First-principles data

Al6NP2As3 (space group No. 8)
functional: r²SCAN
mean distance from Al to its nearest neighbour: 2.169 Å